DFT results

A neutral calcium vacancy defect in Ca2Ni4InSi3 (space group P-4m2, #115) (30-atom supercell) was studied in DFT-HSE06, where its electronic DOS in a window of about ±0.4 eV centered on the Fermi energy equals 0.416 states/eV per atom. LuCu2O4 (space group I41/a, #88) was studied in DFT-r2SCAN (remark: doubtful: the cell may not be fully relaxed), where its electronic DOS in a window of about ±0.4 eV centered on the Fermi energy equals 0.242 states/eV per atom, its electron spin polarization in an energy window around E_F equals 89.78 % and its max. atomic spin moment m_s equals 0.376 Bohr magnetons.